Simulation summary

Compound, Symmetry, Case, Functional, Remark, Calculated band gap [eV], lab value
Na2TiWN4, I-4, -, r²SCAN, -, 2.82, -
BaSrZr2O6, R3m, P = 15 GPa, HISS+SOC, doubtful: the cell's symmetry or starting geometry may have kept it from a lower structure, 5.82, -
Ag2CuIn, P4/mmm, -, r²SCAN, -, 0.00, -
Sc2NiAl4Ge2, I4/mmm, -, MS-B86bl, -, 0.00, -
CrB-type ScSi, Cmcm, -, LDA, -, 0.00, "band gap = 0 eV (metallic, no gap)"
Au2Co2TeO6, C2/m, +4.5% biaxial strain in the (010) plane, optB86b-vdW+SOC, -, 0.00, -
Rb2K2AuBr2Cl, P2/m, "+3.6% biaxial strain in the (001) plane, other dimensions held", HSE06, -, 3.73, -
Ti2Rh, I4/mmm, P = 10 GPa, vdW-DF3-opt2, -, 0.00, "Ti2Rh (phase not stated) at ambient pressure: band gap = 0 eV (a metal, no gap)"
Cd2Hg6S5Se3, P3m1, in the Mg2Hg6S5Se3 lattice, HSE06, -, 0.33, -
Co3Pd4Ni, Pmm2, -0.5% axial strain in the [010] direction, PBEsol, -, 0.00, -
Zr2W3TiC6, P4mm, -, PBEsol+DMFT, -, 0.00, -
C14H20CuF12N2O2, P2/c, P = 1.5 GPa, GW (G0W0@r2SCAN), -, 5.05, -
LiTiRhPb, F-43m, -, DD-RSH-CAM, -, 1.26, -
C14H14N4O4, P-1, -, RS-DDH, -, 4.60, -
CsRbSn2O3, R-3m, -, r2SCANh, -, 1.92, -
La4Ag3Au, P4/mmm, P = 4 GPa, HSE06, -, 0.00, -
PdAuAl2, P4/mmm, -, HSE06, -, 0.00, -
CaPd3Ge, Imma, -, r²SCAN, -, 0.00, -
MgCdHg4S6, Cm, +0.8% uniaxial strain along [100], HSE06, -, 1.37, -
Al4Se4BrClI2, P1, -, B3LYP, -, 3.32, -
TaAl6, C2/m, -, HSE06, -, 0.00, -
HfTiP, P-62m, -, PBEsol+DMFT, -, 0.00, -
Bi2RuFeO6, Cm, -, PBEsol, -, 0.00, -
C7H8N2O2, P-1, -, rVV10, -, 2.28, -
RbKH2I4, I422, "I422-ordered, unlike-pair fraction 100%", TASK, -, 5.23, -
Co3Fe5, Pmm2, -, r²SCAN, -, 0.00, -
LaBiS, P4/nmm, (001) plane strained biaxially by -1.6%, r²SCAN, -, 0.00, -
Ba4TiRu3O12, R-3m, P = 7.5 GPa, r2SCAN+SOC, -, 0.00, -
V2ReS3Se3, Cm, -, r2SCAN+D3(BJ), doubtful: the gap is so narrow that the bands may be crossed or inverted, 0.02, -
FeSO4, C2/c, in the CuSO4 lattice, HSE06, -, 3.95, -
1T-NbTe2, -, -2.4% axial strain in the [11-20] direction, LDA, -, 0.00, "unstrained NbTe2 (C2/m): band gap = 0 eV (a metal, no gap)"
Sb2Al2NAs3, P-4m2, -, LAK, -, 0.00, -